DFT results

compound & symmetry & case & method & remark & surface energy σ [J/m^2] \\
\hline
TiNi2Si3 (101) surface & I4/mmm & 3.7 Å thick & HSE & doubtful: it includes the strain energy of another functional's geometry & 2.0 \\